First-principles data

4H-SiC, S substitutional on C neighboring an interstitial N atom (S_C–N_i), 4H polytype, charge 0, spin 1/2, on the hexagonal site of C, about C1 symmetry, nucleus: C with 4 Si at 1.86 to 1.90 Å, 1.86 Å from the atom with the most spin by DFT-HSE06 (remark: this charge is never the stable one; rough, as it's sensitive to the k-mesh) → isotropic ¹³C hyperfine coupling a 27.2 MHz, axial ¹³C hyperfine coupling b (A∥ = a + 2b) 2.03 MHz